Computed values

| Compound | Case | Theory | Remark | Vertical distance above the highest heavy atom of the adsorbate-free surface [Å] |
|---|---|---|---|---|
| α-cristobalite SiO2 (101) with silanol number α_OH = 4.9 nm⁻² (single silanols) | N atom (in C4H13MoN2; bonded to 2 C and Mo; N-C 1.46 Å, N-Mo 1.90 Å) of the adsorbed product of the step O-Mo(NMe2)3* → O-MoH(NMe2)2* + MeN=CH2 (earlier: Mo(NMe2)4 binds at O-H and loses NMe2 as HNMe2), 0.61 nm⁻² coverage | r2SCAN+rVV10 | not fully relaxed in its magnetic state; the product may have lower forms | 1.8 |